First-principles data

Calculations on the (100) surface plane of tetragonal Cs2MgCl4 (I4/mmm) (5.1 Å film) with r2SCAN meta-GGA yield an IP of 6.1 eV.
Calculations on the (11-20) surface plane of rhombohedral SrPdF6 (R-3m) (14.5 Å film) with DFT (PBEsol) yield an IP of 8.4 eV.
Calculations on the (010) surface of CaNb2O6 (C2/m) (7.6 Å film) with SG4 yield an IP of 6.4 eV.
With HISS+SOC, we obtain for the (110) surface of Ba2CaWO6 (Fm-3m) (11.8 Å film) an IP of 6.6 eV.